We ran DFT (r2SCAN) on FeTi$_{3}$O$_{6}$ in Cmc2$_{1}$, no. 36 and found that its maximum site-projected spin moment is 3.263 μ_B.
When HfWO4 in I-4m2 is calculated with SevenNet-0 (machine-learned potential) (remark: doubtful: it relaxed to a cell whose proportions differ from the given one's by over 8%), the lowest ω$_{opt}$(Γ) (< 0 if imaginary) is 78.90 cm^-1.
We ran r2SCAN+D4 on Ag<sub>2</sub>CeN<sub>2</sub> (silver cerium nitride) in P-3m1 and found that its calculated band-gap energy is 0.00 eV.
We ran DFT (r2SCAN) on FeCs$_{3}$S$_{4}$ in I4/mmm, no. 139 (remark: not the ground state) and found that its net spin moment is 0.63 μ_B/atom.
When Hg$_{7}$Se$_{6}$Te in R3m, no. 160 is calculated with DFT (r2SCAN), the unit cell dimension a is 4.419 Å, the lattice constant c is 75.77 Å, the volumetric mass density is 7.797 g/cm3, the nearest-neighbor distance averaged over all atoms is 2.689 Å, the minimum first-shell coordination distance d$_{min}$ of Se is 2.655 Å and the maximum first-shell Se–neighbour separation r$_{max}$ is 2.698 Å.
When CuTe in P4$_{2}$/mnm, no. 136 is calculated with PET-OMat-S (machine-learned potential), the E$_{f}$ is -0.03 eV/atom. Experimentally, CuTe (Pmmn) has a formation enthalpy of -6 kcal/mol (298 K).
We ran hybrid DFT (HSE06) on Ga$_{2}$Pd$_{4}$Mg$_{3}$ in P-3m1, no. 164 ((0001) biaxial strain, ε = -1.2%) and found that its V/N is 15.3 A^3/atom.
When CaAgCl6 in R-3m is calculated with DFT (LDA), the lowest ω$_{opt}$(Γ) (< 0 if imaginary) is -46.28 cm^-1.